Simulation summary

When a Hf atom (bonded to 6 O at 1.92 to 2.23 Å; 3.0 Å from the defect's centre; 5.9 Å into the amorphous HfO2 from the interface) at interstitial H (charge +1; 4.7 Å into the amorphous HfO2 from the interface) in a stack of bilayer of a-HfO2 on top of a-Al2O3 is calculated with HSE06 ΔSCF (remark: atoms' shifts narrowly missed their lab check; one small model of the interface; the frozen core made Hf's shifts 21% too large in test molecules), the Hf 4f BE shift (reference: mean peak position inside the amorphous HfO2, defect absent) is -0.17 eV. We ran PBEsol ΔSCF on HSE06 geometries on a Hf atom (bonded to 6 O at 1.92 to 2.28 Å; 2.9 Å from the defect's centre; 0.4 Å into the amorphous HfO2 from the interface) at interstitial H (charge +1; 2.1 Å into the amorphous SiO2 from the interface) in a stack of bilayer of a-HfO2 on top of a-SiO2 (remark: atoms' shifts narrowly missed their lab check; one small model of the interface; the frozen core made Hf's shifts 21% too large in test molecules) and found that its Hf 4f BE shift (reference: mean peak position inside the amorphous HfO2, defect absent) is 0.47 eV, its initial-state contribution to the Hf 4f core-level shift relative to the mean line position inside defect-free amorphous HfO2 is 0.27 eV and its final-state shift ΔEFS(Hf 4f) vs. the mean line inside a-HfO2 without the defect is 0.20 eV.